Computed values

compound & symmetry & case & theory & result \\
\hline
ordered Mg$_{0.2}$Zn$_{0.8}$O & P3m1 & (11$\bar{2}$0) face, MgZn$_4$O$_5$ termination above MgZn$_4$O$_5$ & r²SCAN & outward displacement of the outermost Mg atoms relative to the slab centre -0.06 angstrom; outward displacement of the outermost Zn atoms relative to the slab centre -0.25 angstrom; outward displacement of the outermost O atoms relative to the slab centre 0.00 angstrom \\
La$_6$Ir$_2$O & P2$_1$/c & (010) face, La termination above La and Ir & r²SCAN & outward displacement of the outermost La atoms relative to the slab centre -0.21 angstrom \\
SrMg4Ga2 & Cmmm & (131) surface, ending in Ga over 2 Mg & r²SCAN & outward displacement of the outermost Ga atoms relative to the slab centre -0.18 angstrom \\
NpAsS & P21/m & (001) surface, ending in S over Np & r²SCAN & outward displacement of the outermost S atoms relative to the slab centre 0.07 angstrom \\